DFT results

- a free-standing (101) film of 5 cation layers cut from non-polar orthorhombic (Pbcn) Hf0.5Zr0.5O2, indexed on a 4.9 × 5.7 × 5.2 Å cell, Hf and Zr in alternate planes, bare: r2SCAN+rVV10 (remark: not checked against measurements; it may have no barrier to the lower form; only metastable) mean cation Bader charge in cation layer 1 (counted from the face with the higher vacuum level) 2.61 e, mean cation Bader charge in cation layer 2 (counted from the face with the higher vacuum level) 2.65 e, mean cation Bader charge in cation layer 3 (counted from the face with the higher vacuum level) 2.65 e, mean cation Bader charge in cation layer 4 (counted from the face with the higher vacuum level) 2.66 e, mean cation Bader charge in cation layer 5 (counted from the face with the higher vacuum level) 2.59 e
- freestanding (-111)-oriented monoclinic ZrO2 (P21/c) thin film with a thickness of 6 cation layers, with 2 H2O taken up on each face per 44 Å² cell: r2SCAN+rVV10 (remark: not checked against measurements) mean cation Bader charge in cation layer 1 (counted from the surface, mean of both faces) 2.67 e, mean cation Bader charge in cation layer 2 (counted from the surface, mean of both faces) 2.68 e, mean cation Bader charge in cation layer 3 (counted from the surface, mean of both faces) 2.68 e
- Pca2_1 HfO2 (110) slab in vacuum (8 cation layers), polar axis c, in-plane lattice relaxed, with areas as cut, bare: r2SCAN+rVV10 (remark: not checked against measurements) mean cation Bader charge in cation layer 1 (counted from the surface, mean of both faces) 2.58 e, mean cation Bader charge in cation layer 2 (counted from the surface, mean of both faces) 2.65 e, mean cation Bader charge in cation layer 3 (counted from the surface, mean of both faces) 2.66 e, mean cation Bader charge in cation layer 4 (counted from the surface, mean of both faces) 2.66 e